Y3Cu2Pd2Ga4 (Cm, #8)
functional: PET-MAD-S 1.6 (machine-learned potential)
volume: 18.3 Å³ per atom

TaVCo (P4/nbm, #125)
functional: r2SCAN+rVV10
volume: 13.8 Å³ per atom